{"formula": "wurtzite ZnO(10-10) fluorinated to 11.9 F/nm²", "case": "surface Zn atom (bonded to F and 2 O, and to Cl of the adsorbate; 1.0 Å below the adsorbate-free surface's top heavy atom) beside reacted BCl3 (split into BCl2 (on O) and Cl (on Zn)), areal coverage of 0.75 per square nanometer", "xc": "r²SCAN ΔSCF on r²SCAN+rVV10 geometries", "remark": "its lab check passed, but had no case like this; the surface is metastable, as it has a lower form; its calibration, in a metal, may not carry over; other products may be lower", "core-level Zn 2p3/2 binding energy (from the vacuum level of the adsorbate-free surface, calibrated to one measured line) [eV]": 1028.77}